Computed values

1. rock-salt LuS (space group Fm-3m): PET-OMAD-S (machine-learned potential) Voigt–Reuss–Hill shear modulus 31.36 GPa, isotropic Young's modulus in the Voigt–Reuss–Hill (VRH) scheme 86.35 GPa, elastic constant C11 244.4 GPa, elastic constant C12 52.88 GPa, elastic constant C44 11.39 GPa
2. PtTe (space group R-3m), (10-11)-oriented surface, 6.8 Å thick film: DFT (PBEsol) work function φ 4.35 eV
3. Fe4N (space group Pm-3m), oxygen atom occupying a nitrogen lattice site, with 25% oxygen: DFT (PBEsol) average of the 6 shortest interatomic distances from the doping site 1.895 angstrom
4. YScInN3 (space group I4mm), (110)-oriented surface, 9.5 Å thick film: HSE06 hybrid DFT ionization potential (IP) 4.30 eV
5. L21 LuCu2In, silver atom occupying a copper lattice site, with 12.5% silver: DFT (PBE) unit-cell parameter a 6.627 angstrom, average of the 8 shortest interatomic distances from the doping site 2.916 angstrom, change in average atomic volume 2.533 %
6. MgAg2, (001)-oriented slab, thickness ≈ 10 Å, indexed as {0001} in the underlying hexagonal cell: DFT (PBEsol) unit-cell parameter a 4.927 angstrom, lattice constant b 8.802 angstrom, average nearest-neighbour interatomic distance 2.823 angstrom, vertical distance between the top and bottom atoms 7.370 angstrom
7. L12 Ni3Fe (space group Pm-3m), (111) surface, 10.2 Å film: WC (remark: doubtful: it includes the strain energy of another functional's geometry) surface energy 2.35 J m⁻²
8. NbC (space group P6_3/mmc): DFT (PBEsol) DOS within ~0.4 eV of EF 0.470 states/eV per atom
9. KScHfSnO6 (space group Pm): DFT (PBE) formation energy from the elements -2.55 eV/atom
10. rhombohedral BiAlO3 (space group R3c), (11-20) surface, 8.0 Å film: r2SCAN meta-GGA (remark: doubtful: it includes the strain energy of another functional's geometry) surface energy 1.36 J m⁻²
11. Zn2SnSiO6 (space group R3): r2SCAN meta-GGA volume per atom 9.8 Å³ per atom
12. Cd3Zn5S8 (space group Pm): Stillinger-Weber (force field) K0 81 GPa
13. CuO (space group P42/mmc), (101) surface, 7.7 Å film: DFT (PBE) DOS within ~0.2 eV of EF 0.717 states/eV per atom
14. RbFe2As2 (space group I4/mmm), (101)-oriented surface, 10.7 Å thick film: DFT (PBEsol) average nearest-neighbour interatomic distance 2.510 angstrom, z_max − z_min of the slab's atomic positions 9.904 angstrom, minimum distance between any two atoms 2.263 angstrom
15. CdSnAs2 (space group R-3m), (11-20)-oriented surface, 7.9 Å thick film: RPBE work function φ 4.49 eV
16. Au3In (space group Pmmn), (100) surface, 4.7 Å film: DFT (PBEsol) surface energy 0.80 J m⁻²